Within HSE06, Mg substituting for Zn (site 3 of 5) in Cd3Zn5S5Se3 (Pm) (1 in 10) is found to have a computed largest gap near EF of 2.136 eV and a computed HOMO-LUMO energy gap ΔEHL of 2.136 eV.
Nb-site Cr (CrNb) in trigonal Ba3SrNb2O9 (P-3m1) (1 in 4) was studied in B3PW91, where its computed largest gap near EF equals 2.542 eV, its computed HOMO-LUMO energy gap ΔEHL equals 2.542 eV, its net spin magnetisation per cell equals 1 Bohr magnetons and its maximum spin magnetic moment on a single atom equals 1.007 Bohr magnetons.
Within r²SCAN, Sr-site Sc (ScSr) in orthorhombic SrH2O2 (Pnma) (1 in 8) is found to have a computed largest gap near EF of 3.395 eV and a computed HOMO-LUMO energy gap ΔEHL of 0.317 eV.
Sr-site K (KSr) in orthorhombic SrMgH4 (Cmc21) (25% K) was studied in r²SCAN, where its computed largest gap near EF equals 3.192 eV and its computed HOMO-LUMO energy gap ΔEHL equals 0.000 eV.